First-principles data

## CdZnSe2 [P-4m2]
DFT (r2SCAN) results
elastic shear modulus: 21 GPa
Young's modulus E: 56 GPa

## cubic spinel CdCr₂O₄
r2SCAN+U results
elastic shear modulus: 60 GPa
Young's modulus E: 162 GPa

## Rb₂AlH₂F₃ [Cmmm]
DFT (r2SCAN) results
elastic shear modulus: 16 GPa
Young's modulus E: 39 GPa

## InSiAs [Imm2]
r2SCAN+rVV10 results
elastic shear modulus: 38 GPa
Young's modulus E: 95 GPa

## Cu₂InS₃ [Fdd2]
DFT (r2SCAN) results
elastic shear modulus: 26 GPa
Young's modulus E: 70 GPa

## Ba2Ni(OH)6 [P21/c]
r2SCAN+U results
elastic shear modulus: 19 GPa
Young's modulus E: 49 GPa

## Cs₆PbSe₄ [P6₃mc]
r2SCAN+rVV10 results
elastic shear modulus: 5 GPa
Young's modulus E: 14 GPa

## Er₆C₃Te₂ [P-3m1]
DFT (r2SCAN) results
elastic shear modulus: 49 GPa
Young's modulus E: 123 GPa

## La4Bi3Te [I4/mmm]
r2SCAN+rVV10 results
elastic shear modulus: 31 GPa
Young's modulus E: 79 GPa

## CsNaAg₂Te₂ [P-3m1]
r2SCAN+rVV10 results
elastic shear modulus: 16 GPa
Young's modulus E: 40 GPa

## PtSnSe [P2₁3]
r2SCAN+rVV10 results
elastic shear modulus: 63 GPa
Young's modulus E: 161 GPa

## Ag₂V₂O₇ [P-1]
r2SCAN+U results
elastic shear modulus: 24 GPa
Young's modulus E: 63 GPa